{"compound": "NNb₃", "space_group": "No. 62", "system": "hafnium replacing niobium (14-fold site), 1/24 substitution", "method": "r²SCAN", "lattice parameter a [Å]": 5.528, "b [Å]": 8.037, "lattice constant c [Å]": 5.472, "average nearest-neighbor distance at the 2-coordinate dopant site [Å]": 2.211, "relative change in mean atomic volume [%]": 0.467}
{"compound": "As₂Bi₃La₆Sb", "space_group": "No. 2", "system": "phosphorus replacing bismuth (site 2 of 2), 1/9 substitution", "method": "vdW-DF2", "electronic DOS in a window of about ±0.4 eV centered on the Fermi energy [states/eV per atom]": 0.187}
{"compound": "NiSnSb", "space_group": "Pmn21", "method": "r²SCAN", "mean atomic volume [Å^3/atom]": 21}
{"compound": "CuIrMg₃", "space_group": "No. 63", "method": "r²SCAN", "lattice parameter a [Å]": 4.457, "b [Å]": 16.38, "lattice constant c [Å]": 4.447, "ρ [g cm⁻³]": 6.726, "average nearest-neighbour interatomic distance [Å]": 2.647, "smallest interatomic separation [Å]": 2.633}
{"compound": "Ga₂Y₃Zn", "space_group": "No. 164", "method": "GGA-PBEsol", "electronic DOS in a window of about ±0.4 eV centered on the Fermi energy [states/eV per atom]": 0.576}
{"compound": "C₄S₄V₇Zr", "space_group": "No. 12", "system": "closely spaced dopants", "method": "GGA-PBEsol", "electronic DOS in a window of about ±0.4 eV centered on the Fermi energy [states/eV per atom]": 0.666, "pair interaction energy E_int (negative values indicate attraction) [eV]": -0.136}
{"compound": "(110) BCs₃P₂ surface", "space_group": "No. 15", "system": "t_film = 6.6 Å", "method": "r²SCAN", "E_vac − E_CBM [eV]": 0.9}
{"compound": "FPRhSr", "space_group": "No. 129", "system": "gallium replacing rhodium, 1/8 substitution", "method": "vdW-DF3-opt1", "electronic DOS in a window of about ±0.4 eV centered on the Fermi energy [states/eV per atom]": 0.361}